Computed values

SnCu2Te3(100) surface [Imm2], 6.5-Å-thick slab | DFT-r2SCAN | computed band gap Eg: 0.0 eV
CuMg2Ca2(11-20) surface [R-3m], 5.2-Å-thick slab | DFT-HSE06 | computed band gap Eg: 0.0 eV
RuCaO3 [Cmcm] | DFT-HSE06 | computed band gap Eg: 0.0 eV [experiment: RuCaO3 (Pnma): band gap 0 eV (a metal, no gap)]
Cd2HgTe3, (100) film, about 14 Å thick ({11-20} on the underlying hexagonal axes), with S for the outermost Te | HISS | computed band gap Eg: 1.9 eV
Co2Zr3Sc2 [P-1] | WC | computed band gap Eg: 0.0 eV
ZnCa4Sr3(110) surface [P4/mmm], 13.7-Å-thick slab | DFT (LDA) | computed band gap Eg: 0.0 eV
Cd2Mg2Se3Te(11-20) surface [R3m], 6.5-Å-thick slab | DFT-HSE06 | computed band gap Eg: 2.7 eV
Pd2Au2AgCu2 [C2/m] | HSEsol | computed band gap Eg: 0.0 eV
BiAgMg [P4/nmm] | HISS | computed band gap Eg: 0.0 eV
Mg5In6Al [Immm], (001) surface, 13.6 Å film | DFT-r2SCAN | computed band gap Eg: 0.0 eV
brookite (TiO2), (010) face, 13.8-Å-thick slab | DFT-HSE06 | computed band gap Eg: 3.8 eV [experiment: bulk TiO2 (brookite, Pbca): band gap 3.2 eV]
NiScMg(110) surface [P4/mmm], 9.0-Å-thick slab | DFT-r2SCAN | computed band gap Eg: 0.0 eV
Ge4SSe2Te [Pm] | rVV10 | computed band gap Eg: 0.8 eV
SnPb2S2Te(11-20) surface [P-3m1], 4.3-Å-thick slab | LAK | computed band gap Eg: 1.6 eV
RuIrCuAl [P4mm], (110) surface, 10.1 Å film | vdW-DF-cx | computed band gap Eg: 0.0 eV
CuPt2Mo [P4/mmm] | PBEsol+DMFT | computed band gap Eg: 0.0 eV
MoTa [P4/nmm] | DFT-r2SCAN | computed band gap Eg: 0.0 eV
Sc3Au2AlZn3 [Cm] | HISS+SOC | computed band gap Eg: 0.0 eV
Rh2IrTi3(110) surface [P4/mmm], 8.2-Å-thick slab | DFT-PBEsol | computed band gap Eg: 0.0 eV
Sc2NiGa, (110) film, about 9 Å thick (on the ordered crystal's own axes), with Pd for the outermost Ni | DFT-HSE06 | computed band gap Eg: 0.0 eV
RuCo3 [P-3m1], (10-10) surface, 4.4 Å film | DFT-HSE06 | computed band gap Eg: 0.0 eV
Ir3Mg2Sb, thin (10-10)-oriented layer, roughly 8 angstroms thick, using the ordered phase's crystallographic axes, outermost magnesium atoms replaced by cadmium | optB88-vdW | computed band gap Eg: 0.0 eV
MgNbCo2 [P4/mmm] | DFT-HSE06 | computed band gap Eg: 0.0 eV
Ag2S [P212121] | HISS | computed band gap Eg: 0.4 eV [experiment: Ag2S (α, monoclinic): band gap 1.0 eV (298 K, approximate value)]
Sc5Ga2N7 [C2/m] | DFT-HSE06 | computed band gap Eg: 1.8 eV
ZnCu2SiSSe3(010) surface [Cm], 7.7-Å-thick slab | r2SCAN+rVV10 | computed band gap Eg: 1.6 eV
ZnCo2Sc2, thin (100)-oriented layer, roughly 10 angstroms thick, using the ordered phase's crystallographic axes, outermost cobalt atoms replaced by iron | DFT-HSE06 | computed band gap Eg: 0.0 eV
Ag4Zr, thin (110)-oriented layer, ≈14-Å-thick layer, film plane {210} in the underlying cubic frame | DFT-PBEsol | computed band gap Eg: 0.0 eV
TiCuGe [I4/mmm] | HSE12 | computed band gap Eg: 0.0 eV
wurtzite MgS(11-20) surface, 18.1-Å-thick slab | DFT-PBEsol | computed band gap Eg: 3.3 eV
TlSmSe2 [R-3m] | HISS | computed band gap Eg: 0.0 eV
CaAu2In [P63/mmc], (10-10) surface, 12.2 Å film | optB88-vdW | computed band gap Eg: 0.0 eV